GGA-PBE predicts that intermetallic Cs<sub>3</sub>In<sub>4</sub>Bi<sub>4</sub> (space group I4/mmm, #139) has a total magnetic moment per atom of 0.0 μB per atom.
GGA-PBEsol gives intermetallic Ni<sub>2</sub>In<sub>3</sub> (space group P-3m1, #164) a total magnetic moment per atom of 0.0 μB per atom.
r²SCAN predicts that CsY2S3 (space group P-3m1) has a ρ(300 K) of 71 micro-ohm cm.
r2SCAN+rVV10 predicts that barium niobium sulfide (BaNbS<sub>3</sub>) (space group P6<sub>3</sub>/mmc, #194) has a total magnetic moment per atom of 0.0 μB per atom.
HSE gives RbAuCrO4 (space group Cmcm) a computed electronic band gap of 2.2 eV.
r²SCAN gives In<sub>2</sub>SbTe (space group R-3m, #166) a fraction of incident solar radiation absorbed by a flat surface of 41 %, a plasmonic figure of merit −ε′/ε″ at 250 nm of 0.73, a R at 250 nm of 52 %, a visible light transmission (VLT) at 10 nm film thickness of 11 % and a difference in %R between polarizations (λ = 250 nm) of 2 points.
HSE gives Pb<sub>2</sub>SnBrF<sub>5</sub> (space group P4mm, #99) a computed direct gap E<sub>g</sub>^dir of 3.86 eV.
r²SCAN gives bismuth mercury tin fluoride (Bi<sub>2</sub>HgSn<sub>2</sub>F<sub>4</sub>) (space group P-3m1, #164) a total magnetic moment per atom of 0.0 μB per atom.
r2SCAN+rVV10 predicts that LiBeF<sub>3</sub> (lithium trifluoroberyllate) (space group P-42<sub>1</sub>c, #114) has a density ρ of 1.79 g/cm³, a decomposition energy ΔE<sub>d</sub> (compound minus competing phases) of 55 meV/atom and a cohesive energy (E<sub>coh</sub>) of 4.99 eV per atom.
r2SCAN+rVV10 predicts that Tl<sub>2</sub>Sb<sub>2</sub>S (space group P31m, #157) has a formation energy per atom of -0.2 eV per atom.
r2SCAN+rVV10 predicts that Si4B2As4O17 (space group Cm) has a density ρ of 3.44 g/cm³, a decomposition energy ΔE<sub>d</sub> (compound minus competing phases) of 45 meV/atom and a cohesive energy (E<sub>coh</sub>) of 5.70 eV per atom.
LDA gives beryllium aluminum boride (BeAlB<sub>2</sub>) (space group Cmcm, #63) a density ρ of 2.98 g/cm³ and an electronic DOS g(E<sub>F</sub>) of 0.18 per eV per atom.